First-principles data

* Hf4BSe5 in C2/m: r2SCAN meta-GGA shortest Hf–B distance 2.40 Å, shortest Hf–Se distance 2.63 Å
* Zn2PtSr in Cmcm: r2SCAN meta-GGA shortest Pt–Zn distance 2.58 Å, shortest Sr–Pt distance 3.06 Å